Computed values

YPt5Te [P4/mmm]
functional: PBEsol
density of states within about 0.2 eV of the Fermi level: 0.452 states/eV per atom
shear modulus (Hill average): 44.60 GPa
Young's modulus (Hill average): 123.2 GPa
elastic constant C11: 220.4 GPa
elastic constant C12: 163.8 GPa
elastic constant C13: 145.2 GPa

PbCd2SSeTe [I4mm, tetragonal]
functional: LDA
density of states within about 0.2 eV of the Fermi level: 0.275 states/eV per atom

Au8TiTa [Cmmm, orthorhombic]
functional: vdW-DF-cx
density of states within about 0.2 eV of the Fermi level: 0.541 states/eV per atom

Mg4AgCu [I422]
functional: TM
density of states within about 0.2 eV of the Fermi level: 0.347 states/eV per atom

GaYH6 [R-3m, rhombohedral], +2% biaxial strain in (0001), no Poisson relaxation
functional: SCAN+rVV10
density of states within about 0.2 eV of the Fermi level: 0.069 states/eV per atom
energy relative to the unstrained cell: 3.393 meV/atom
mean in-plane stress, positive in tension: 3.743 GPa

CuGeBi [F-43m, cubic]
functional: LDA
density of states within about 0.2 eV of the Fermi level: 0.324 states/eV per atom
mean Fermi velocity: 6.942 10⁵ m/s
elastic constant C11: 130.4 GPa
elastic constant C12: 57.56 GPa
elastic constant C44: -1.33 GPa

Co6NbTi [P4/mmm, tetragonal]
functional: PBEsol+SOC
density of states within about 0.2 eV of the Fermi level: 1.177 states/eV per atom
largest spin moment on one atom: 1.222 μB
largest orbital moment on one atom, in size: 0.060 μB

CuPdScGe2 [I-4m2, tetragonal], (001) biaxial strain, ε = -3.6%
functional: WC
density of states within about 0.2 eV of the Fermi level: 0.395 states/eV per atom
energy relative to the unstrained cell: 20.69 meV/atom
mean in-plane stress, positive in tension: -5.863 GPa